Computed values

Task: estimate the DFT-PBEsol result for NbMoCuAl3 in P63mc.
Answer: volume per atom 14.3 A^3/atom